DFT results

cubic barium titanate [No. 221], applied [110]–[001] shear of +3.6%
functional: LDA
remark: doubtful
hole mass (harmonic mean over directions): 1.111 m_e

ReMoWSe9 [P3m1]
functional: PBE
remark: doubtful
density of states within about 0.4 eV of the Fermi level: 0.706 states/eV per atom

CGeOSn [No. 160], with the lattice vectors of PbGeCO
functional: PBEsol
mean distance to the nearest neighbour: 2.105 Å
mean distance from the Sn site to its 4 nearest neighbours: 2.245 Å

hafnium zirconium oxide (Hf3ZrO8) [No. 115], biaxially strained by +1.2% in the (001) plane
functional: LDA
energy relative to the unstrained cell: 6.017 meV/atom
mean in-plane stress, positive in tension: 7.339 GPa

ZrNI (zirconium nitride iodide) [No. 166], biaxially strained by -1.5% in the (0001) plane
functional: PBE+D3(BJ)
strain normal to the (0001) plane: 0.800 %

ZnSnPBi [Pmm2]
functional: r2SCAN+D3(BJ)
calculated band gap: 0.00 eV

Cs2P2Si [No. 72], uniaxial [010] strain of -1%
functional: PBEsol
longest distance from Si to its first shell of neighbours: 2.279 Å
mean transverse strain: 0.218 %

strontium hafnium lead oxide (Sr2HfPbO6) [No. 25]
functional: r²SCAN
remark: doubtful
hole mass (harmonic mean over directions): 0.785 m_e

S3SeSn2 [No. 156]
functional: LDA
energy of formation: -0.45 eV/atom

NaSH [P21/m]
functional: PET-OMAD-S+D3(BJ) (machine-learned potential)
energy relative to the Pbcm structure: -7.09 meV/atom

zirconium titanium oxide (Zr3TiO8) [No. 21], biaxially strained by -2.25% in the (100) plane
functional: PBEsol
energy relative to the unstrained cell: 8.003 meV/atom
mean in-plane stress, positive in tension: -4.091 GPa

Be2MnCo intermetallic [No. 225]
functional: r2SCAN+rVV10
remark: doubtful: it includes the strain energy of another functional's geometry
energy of formation: -0.23 eV/atom

AsBrCd2, ultrathin sheet
functional: rSCAN
calculated band gap: 0.17 eV

bismuth tantalum telluride (BiTaTe4) [No. 187]
functional: PBE+D3(BJ)
density: 8.814 g/cm³
mean distance to the nearest neighbour: 2.970 Å
lattice constant a: 3.682 Å
lattice constant c: 14.44 Å
mean distance from the Ta site to its 6 nearest neighbours: 2.800 Å

MnFeGe [P63/mmc], -0.5% biaxial strain in the (0001) plane
functional: PBEsol
lattice constant a: 4.022 Å
lattice constant c: 4.964 Å
density: 8.757 g/cm³
mean distance to the nearest neighbour: 2.376 Å
shortest distance from Fe to its first shell of neighbours: 2.322 Å
longest distance from Fe to its first shell of neighbours: 2.633 Å
experimental value: unstrained MnFeGe (Ni2In type, P63/mmc): a = 4.104, c = 5.224 Å

Pb3SnO [Pm-3m]
functional: r²SCAN
bulk modulus: 59 GPa